Simulation summary

Compound  Space group  System  Method  Remark  Result
InGaZnO₄  No. 10  defect pair of a nitrogen-for-oxygen substitution and a zinc antisite on the gallium site, Ga and Zn ordered in rows, charge +1, spin 1/2, on the O site with 2 Ga and 2 Zn at a mean 1.99 Å, about Cs symmetry, nucleus: Zn with 4 O at 1.98 to 2.20 Å and 1 N at 2.20 Å, 2.2 Å from the atom with the most spin, mean of 2 alike  r2SCAN on HSE06 geometries  this charge is never the stable one; the isotropic part lacks core polarization  isotropic ⁶⁷Zn hyperfine coupling a 8.29 MHz; axial ⁶⁷Zn hyperfine coupling b (A∥ = a + 2b) 4.18 MHz
H/W(110) at a coverage of 14.2 atoms/nm²  -  recoil ejection of W from the surface, kick along the outward normal to the W atom, which has 10 W-W and 3 W-H bonds to the surface and lies 1.10 Å below the highest atom, 0.85 nm² cell at 0 K, one trajectory after a recoil of 11.39 eV  r2SCAN molecular dynamics  -  gain in potential energy (at 170.9 fs) 9.98 eV; gain in potential energy (at 227.29 fs) 9.96 eV; gain in potential energy (at 296.69 fs) 9.90 eV
H at the (101̄1)[12̄10] symmetric tilt boundary in hexagonal close-packed Ru  -  interstitial segregant, 1.52 atoms/nm² of boundary  LAK + Landauer transport  the same calculation in r2SCAN missed its lab check on pure metals' clean boundaries; may not be converged  specific resistance added to the clean boundary's 0.013 fΩ m²; specific resistance 0.300 fΩ m²; mean electron reflection probability 32.8 %; Landauer conductance per area 1.093 ×10¹⁵ S/m²
a-SiO₂ with an OH site density of 4.1 sites/nm²  -  reaction O-H* + HfCp(NMe2)3 → O-Hf(C5H5)(NMe2)2* + HNMe2 (HfCp(NMe2)3 = (cyclopentadienyl)tris(dimethylamido)hafnium), lateral cell area 1.45 nm², under 10 Pa of gas  transition-state theory on optB88-vdW//r2SCAN+rVV10  r2SCAN+rVV10 missed its lab check on sticking probabilities; one patch of a glass that a learned potential made; the slab has a lower form  log10 of the net rate per site in s⁻¹, ignoring competing reactions (150 °C) 4.1; log10 of the net rate per site in s⁻¹, ignoring competing reactions (250 °C) 4.1; log10 of the net rate per site in s⁻¹, ignoring competing reactions (350 °C) 4.0; log10 of the net rate per site in s⁻¹, ignoring competing reactions (450 °C) 4.0